{"formula": "PbCrNbO₆", "sg": "P3̄1c, No. 163", "xc": "r2SCAN+U", "nearest-neighbour Cr–O distance [Å]": 1.98, "nearest-neighbour Nb–O distance [Å]": 1.98, "nearest-neighbour Pb–O distance [Å]": 2.20}
{"formula": "KNp2I6", "sg": "P-31m", "xc": "r2SCAN+rVV10", "nearest-neighbour Np–I distance [Å]": 3.16, "nearest-neighbour K–I distance [Å]": 3.44}
{"formula": "Sr₃Ni₂Sb₄", "sg": "C2/m, No. 12", "xc": "r2SCAN+rVV10", "nearest-neighbour Ni–Sb distance [Å]": 2.41, "nearest-neighbour Sr–Ni distance [Å]": 3.17, "nearest-neighbour Sr–Sb distance [Å]": 3.36}
{"formula": "CuCr2O7·2H2O", "sg": "P21/c", "xc": "r2SCAN+rVV10", "nearest-neighbour O–H distance [Å]": 0.98, "nearest-neighbour Cr–O distance [Å]": 1.58, "nearest-neighbour Cu–O distance [Å]": 1.93}
{"formula": "Ba2Au4InAl3", "sg": "P-4m2", "xc": "r2SCAN meta-GGA", "nearest-neighbour Au–Al distance [Å]": 2.61, "nearest-neighbour Au–In distance [Å]": 2.79, "nearest-neighbour Ba–Au distance [Å]": 3.50}
{"formula": "C₁₃H₁₃N₃O", "sg": "Pc, No. 7", "xc": "r2SCAN+rVV10", "nearest-neighbour H–N distance [Å]": 1.02, "nearest-neighbour C–H distance [Å]": 1.08, "nearest-neighbour C–O distance [Å]": 1.23, "nearest-neighbour C–N distance [Å]": 1.34, "shortest C–C distance [Å]": 1.38}
{"formula": "Li₂CdSb", "sg": "Fm3̄m, No. 225", "xc": "r2SCAN meta-GGA", "nearest-neighbour Li–Cd distance [Å]": 2.93, "nearest-neighbour Li–Sb distance [Å]": 2.93}
{"formula": "NiGaCm₃S₇", "sg": "P6₃, No. 173", "xc": "r2SCAN meta-GGA", "nearest-neighbour Ga–S distance [Å]": 2.24, "nearest-neighbour Ni–S distance [Å]": 2.44, "nearest-neighbour distance d(Cm–S) [Å]": 2.80}
{"formula": "C₂₀H₁₇NO₂", "sg": "P1, No. 1", "xc": "r2SCAN+rVV10", "nearest-neighbour C–H distance [Å]": 1.08, "nearest-neighbour C–N distance [Å]": 1.29, "shortest C–C distance [Å]": 1.36, "nearest-neighbour C–O distance [Å]": 1.36}
{"formula": "LaYNiPd", "sg": "Amm2, No. 38", "xc": "r2SCAN meta-GGA", "nearest-neighbour Ni–Pd distance [Å]": 2.82, "nearest-neighbour La–Ni distance [Å]": 2.84, "nearest-neighbour Y–Pd distance [Å]": 2.91}
{"formula": "Li2UPuF8", "sg": "I-4", "xc": "r2SCAN+U", "nearest-neighbour Li–F distance [Å]": 1.90, "nearest-neighbour Pu–F distance [Å]": 2.37, "nearest-neighbour U–F distance [Å]": 2.40}
{"formula": "Ca₄Ni₂Ga₃", "sg": "C2/m, No. 12", "xc": "r2SCAN meta-GGA", "nearest-neighbour Ni–Ga distance [Å]": 2.43, "nearest-neighbour Ca–Ni distance [Å]": 2.83}
{"formula": "AuC₃NH₅Cl", "sg": "P2₁/m, No. 11", "xc": "r2SCAN+rVV10", "nearest-neighbour H–C distance [Å]": 1.09, "nearest-neighbour N–C distance [Å]": 1.16, "nearest-neighbour Au–C distance [Å]": 1.91, "nearest-neighbour Au–Cl distance [Å]": 2.28}
{"formula": "chkalovite Na₂BeSi₂O₆", "xc": "r2SCAN meta-GGA", "nearest-neighbour Si–O distance [Å]": 1.59, "nearest-neighbour Be–O distance [Å]": 1.62, "nearest-neighbour Na–O distance [Å]": 2.25}
{"formula": "CoVTe₄", "sg": "P2/m, No. 10", "xc": "r2SCAN+rVV10", "nearest-neighbour Co–Te distance [Å]": 2.54, "nearest-neighbour V–Te distance [Å]": 2.69}
{"formula": "CaScIn₆", "sg": "P4/mmm, No. 123", "xc": "r2SCAN meta-GGA", "shortest In–In distance [Å]": 3.18, "nearest-neighbour Sc–In distance [Å]": 3.18, "nearest-neighbour Ca–In distance [Å]": 3.25}